{"compound": "Cd7ZnIn16Br32", "space_group": "C2/m", "method": "HSEsol", "average volume per atom [Å3/atom]": 31.6}
{"compound": "ZrGe", "space_group": "Pnma", "method": "DFT (LDA)", "average volume per atom [Å3/atom]": 17.9}